## Cu4NiAgAl6 (I4/mmm)
r2SCAN meta-GGA results
calculated energy band gap: 0.00 eV

## BaMgPdAl(11-20) surface (R3m), t_film = 11.2 Å
HSE06 hybrid DFT results
calculated energy band gap: 0.00 eV

## TiMo2S6 (Cm), sheet, N = 2 layers
HSE06+D3(BJ) results
calculated energy band gap: 0.47 eV

## Cd3TeSe2 (C2)
HSE03 results
remark: doubtful
calculated energy band gap: 0.76 eV